wurtzite-structure GaN with 41.7% of its cation sites occupied by Lu (zero pressure, one Ga₂₈Lu₂₀N₄₈ SQS) was studied in DFT-HSE06 (remark: not checked against measurements), where its stiffened longitudinal acoustic velocity along c equals 5.36 km s⁻¹.
Within DFT-HSE06, wurtzite-structure AlN with 37.5% of its cation sites occupied by Sc (zero pressure, one Al₃₀Sc₁₈N₄₈ SQS) is found to have a stiffened longitudinal acoustic velocity along c of 8.57 km s⁻¹.
wurtzite-type AlN with zinc substituted on 16.7% and titanium on 16.7% of the cation sites ((0001) layer biaxially strained by -3%, one Al₃₂Zn₈Ti₈N₄₈ quasirandom cell, no configurational averaging) was studied in DFT (LDA) (remark: not checked against measurements), where its stiffened longitudinal acoustic velocity along c equals 9.70 km s⁻¹.
wurtzite AlN with Mg on 8.33% of the cation sites and Ti on 8.33% of the cation sites ((0001) film at +1% biaxial strain, one quasi-random Al40Mg4Ti4N48 cell) was studied in DFT-PBEsol (remark: not checked against measurements), where its stiffened longitudinal acoustic velocity along c equals 9.62 km s⁻¹.
Within DFT-HSE06, wurtzite ZnS with Cd on 25% of the cation sites (stress-free, one quasi-random Zn36Cd12S48 cell) (remark: not checked against measurements) is found to have a stiffened longitudinal acoustic velocity along c of 5.46 km s⁻¹.
wurtzite-type AlN with lithium substituted on 8.33% and silicon on 16.7% of the cation sites (zero pressure, one Al₃₆Si₈Li₄N₄₈ SQS) was studied in DFT (LDA), where its stiffened longitudinal acoustic velocity along c equals 10.82 km s⁻¹.
wurtzite-type AlN with zinc substituted on 16.7% and zirconium on 16.7% of the cation sites ((0001) layer biaxially strained by +1%, one Al₃₂Zn₈Zr₈N₄₈ quasirandom cell, no configurational averaging) was studied in DFT-r2SCAN (remark: not checked against measurements), where its stiffened longitudinal acoustic velocity along c equals 8.25 km s⁻¹.
w-AlN:La with La at 16.7% of cation sites, filling adjacent (0001) cation layers successively (no external stress, supercell composition Al₄₀La₈N₄₈) was studied in DFT-HSE06, where its stiffened longitudinal acoustic velocity along c equals 8.39 km s⁻¹.
Within DFT-r2SCAN, wurtzite Al0.67Sc0.33N with La on 16.7% of the cation sites ((0001) film at 0% biaxial strain, one quasi-random Al24Sc16La8N48 cell) (remark: not checked against measurements) is found to have a stiffened longitudinal acoustic velocity along c of 7.39 km s⁻¹.
Within DFT (LDA), wurtzite-structure ZnO with 33.3% of its cation sites occupied by Mg ((0001) layer biaxially strained by +3%, one Zn₃₂Mg₁₆O₄₈ quasirandom cell, no configurational averaging) (remark: not checked against measurements) is found to have a stiffened longitudinal acoustic velocity along c of 6.11 km s⁻¹.
wurtzite-structure ZnO with 4.17% of its cation sites occupied by Sr (zero pressure, one Zn₄₆Sr₂O₄₈ SQS) was studied in DFT-HSE06 (remark: not checked against measurements), where its stiffened longitudinal acoustic velocity along c equals 6.28 km s⁻¹.
Within DFT-HSE06, wurtzite-structure BeO with 41.7% of its cation sites occupied by Zn (zero pressure, one Be₂₈Zn₂₀O₄₈ SQS) (remark: not checked against measurements) is found to have a stiffened longitudinal acoustic velocity along c of 8.50 km s⁻¹.